Computed values

TeO3 (space group R-3c)
functional: rev-vdW-DF2
density ρ: 6.21 g/cm³
decomposition energy (negative if stable): -16 meV atom⁻¹
measured: density 5.08 g/cm³ (288 to 298 K)

anticotunnite Rb2S
functional: r2SCAN+rVV10
density ρ: 3.30 g/cm³
decomposition energy (negative if stable): -424 meV atom⁻¹
atomisation energy per atom: 2.81 eV atom⁻¹
measured: Rb2S (Fm-3m): density 2.91 g/cm³ (293 K), cohesive energy 191.1 kcal/mol (experimental atomization energy per formula unit)

tetragonal HgBeS2 (space group I-42d)
functional: DFT-r2SCAN
density ρ: 5.92 g/cm³
decomposition energy (negative if stable): 45 meV atom⁻¹
atomisation energy per atom: 3.23 eV atom⁻¹

YPdGa (space group Pnma)
functional: DFT-r2SCAN
density ρ: 7.48 g/cm³
decomposition energy (negative if stable): -44 meV atom⁻¹
atomisation energy per atom: 4.64 eV atom⁻¹
electronic DOS g(EF): 0.56 per eV per atom

orthorhombic BaPdGe2 (space group Pmmn)
functional: DFT-r2SCAN
density ρ: 6.66 g/cm³
decomposition energy (negative if stable): 17 meV atom⁻¹
atomisation energy per atom: 4.14 eV atom⁻¹
electronic DOS g(EF): 0.30 per eV per atom

tetragonal SrSc2 (space group I4/mmm)
functional: DFT-r2SCAN
density ρ: 2.99 g/cm³
decomposition energy (negative if stable): 264 meV atom⁻¹
atomisation energy per atom: 3.02 eV atom⁻¹
electronic DOS g(EF): 1.14 per eV per atom

tetragonal W2AlSi3 (space group P4mm)
functional: DFT-PBEsol
density ρ: 9.63 g/cm³
decomposition energy (negative if stable): 8 meV atom⁻¹
electronic DOS g(EF): 0.34 per eV per atom

monoclinic Be2Ge2Sb3P (space group C2)
functional: r2SCAN+rVV10
density ρ: 5.06 g/cm³
decomposition energy (negative if stable): 60 meV atom⁻¹
atomisation energy per atom: 3.52 eV atom⁻¹